Simulation summary

Crystal	Symmetry	Case	Functional	Remark	Formation enthalpy [eV per atom]	experiment
InGa2PAs2	I-4m2, no. 119	-	PBEsol	-	-0.3	-
ZnSnO2	P4mm, no. 99	-	MACE-MPA-0+D3(BJ) (machine-learned potential)	doubtful: it relaxed to a cell whose proportions differ from the given one's by over 8%	-1.3	-
WPtS2Te2	Cm, no. 8	-	PBE	doubtful: it includes the strain energy of another functional's geometry	-0.3	-
Au3Sn	Fm-3m, no. 225	-	TPSS	-	-0.1	-
BaLu2Zr	P-6m2, no. 187	-	PET-MAD-S 1.6 (machine-learned potential)	-	0.2	-
GeSi3C3Sn	P3m1, no. 156	-	r²SCAN	doubtful: it includes the strain energy of another functional's geometry	0.3	-
Co2PtNi	Cmmm, no. 65	-	r²SCAN	doubtful: it includes the strain energy of another functional's geometry	-0.1	-
ordered CaZr0.5Ti0.5O3	Fm-3m, no. 225	-	PBEsol	-	-3.2	-
Pb2Ge5C	P3m1, no. 156	-	TPSS	doubtful: it includes the strain energy of another functional's geometry	0.7	-
Li2WO3	C2/c, no. 15	-	PBEsol	doubtful: it includes the strain energy of another functional's geometry	-2.1	-
ordered Ga0.5Al0.5P	P3m1, no. 156	-	WC	-	-0.5	-
CsGaF4	I-4m2, no. 119	-	SevenNet-l3i5 (machine-learned potential)	-	-2.7	-
CuAu-ordered AISe	-	-	SevenNet-l3i5 (machine-learned potential)	-	-0.4	AgInSe2 (I-42d): formation enthalpy = -241.8 kJ/mol
SnPbSi	P3m1, no. 156	-	PET-OMAD-S (machine-learned potential)	-	0.3	-
Co3PdFe2	P3m1, no. 156	-	MACE-MPA-0 (machine-learned potential)	-	0.1	-
Au2Cu2InSn	I4mm, no. 107	-	LDA	doubtful: it includes the strain energy of another functional's geometry	-0.1	-
potassium lutetium sulfide	R-3m, no. 166	-	PBEsol	-	-1.9	-
Na3PS2Se2	Cc, no. 9	P1 configuration	LAK	doubtful: it includes the strain energy of another functional's geometry	-1.0	-
In2GaYN4	Pm, no. 6	-	MACE-MPA-0 (machine-learned potential)	-	-0.4	-
ordered CsTa0.5Nb0.5S3	Fm-3m, no. 225	-	revPBE	doubtful: it includes the strain energy of another functional's geometry	-0.9	-
CdMnTe2	I-42d, no. 122	-	PBE	not the ground state	-0.3	-
Sb4OSe4Te	Cm, no. 8	-	PBE+D3(BJ)	-	-0.3	-
BaAl2ZrO6	R32	-	LDA	doubtful: it includes the strain energy of another functional's geometry	-3.3	-
ordered PbZr0.5Ti0.5S3	Amm2, no. 38	-	PBE	doubtful: it includes the strain energy of another functional's geometry	-0.9	-